First-principles data

formula; system; method; remark; ε(+2/0) − E_VBM, 4H-SiC [eV]
an O vacancy with added 2 H near the interface of SiO2 on the polar faces of 4H-SiC; 0.9 Å into the amorphous SiO2 from interface 1, the Si face, (0001), of 4H-SiC against SiO2; DFT-HSE06; "one site in one model; the passivant doesn't stay bonded at the defect; this method missed its lab check"; 1.06